We ran HSE06 on trigonal ordered Mg<sub>0.5</sub>Hg<sub>0.5</sub>Te in P3m1 and found that its formation energy is -0.6 eV per atom.

When monoclinic LuSc<sub>3</sub>Ge<sub>4</sub> in Cm is calculated with r2SCAN, the formation energy is -0.9 eV per atom.

When orthorhombic Fr<sub>6</sub>Rb<sub>2</sub>Cu<sub>5</sub>Ag<sub>3</sub> in Fmmm is calculated with r2SCAN+SOC (remark: doubtful: it includes the strain energy of another functional's geometry), the formation energy is 0.4 eV per atom.

We ran r2SCAN+D3(BJ) on a sheet of InSiTe3 in C2/m (1 layer) and found that its formation energy is -0.2 eV per atom.

We ran HSE06 on Co3CuNi in Cm (remark: doubtful: the cell isn't fully relaxed) and found that its formation energy is -0.1 eV per atom.

We ran SevenNet-0+D3(BJ) (machine-learned potential) on monoclinic copper germanium sulfide in Cc and found that its formation energy is -0.4 eV per atom. As measured, it has a formation enthalpy of -226 kJ/mol, or -0.39 eV/atom (298 K, EMF).

When ErS in Fm-3m is calculated with PBEsol (remark: not the ground state), the formation energy is -2.3 eV per atom.

When monoclinic Ba<sub>4</sub>GeTeI<sub>2</sub> in P2/m is calculated with SevenNet-l3i5 (machine-learned potential), the formation energy is -1.4 eV per atom.

When tetragonal Co<sub>4</sub>Pt<sub>5</sub>Cu in P4/mmm is calculated with PBEsol, the formation energy is -0.1 eV per atom.

We ran HSE06 on trigonal Co<sub>2</sub>Ga<sub>2</sub>Ge in P-3m1 (remark: doubtful: it includes the strain energy of another functional's geometry) and found that its formation energy is 0.0 eV per atom.

We ran PBEsol on orthorhombic TiIrGe in Pnma and found that its formation energy is -0.8 eV per atom.

When MgPd5Zn2 in I4/mmm is calculated with BEEF-vdW (remark: doubtful: it includes the strain energy of another functional's geometry), the formation energy is -0.5 eV per atom.

We ran HSE06 on monoclinic Mg<sub>2</sub>Cd<sub>2</sub>ZnS<sub>5</sub> in Cm and found that its formation energy is -1.1 eV per atom.

When trigonal LiNi<sub>2</sub>Cu<sub>9</sub> in P-3m1 is calculated with r2SCAN+rVV10, the formation energy is 0.0 eV per atom.

We ran SOGGA on hexagonal rubidium manganese bromide (RbMnBr<sub>3</sub>) in P6<sub>3</sub>/mmc (remark: not the ground state) and found that its formation energy is -1.3 eV per atom.

When tetragonal Nb<sub>8</sub>Rh in I4/mmm is calculated with LDA (remark: doubtful: it includes the strain energy of another functional's geometry), the formation energy is -0.1 eV per atom.